- HfS2 (P-3m1) with V on 4.17% of the Hf sites (6.2×10²⁰ cm⁻³), bulk layered crystal, periodic array of neutral dopants, at the undoped r2SCAN+rVV10 lattice, no spin-orbit coupling: TASK on r²SCAN+rVV10 geometries (remark: not checked against measurements) mean energy of the lowest V d resonance in the minority spin channel of the conduction band relative to the VBM 2.08 eV, lower band edge of the lowest minority-channel V d resonance in the conduction band with respect to the VBM 1.72 eV, lowest minority-spin V d CB resonance, upper edge above Ev 2.47 eV, percent occupancy of the lowest minority-spin V d resonant level in the conduction band 0.0 %, PDOS weight on V of the lowest minority-spin V-d conduction-band level 55 %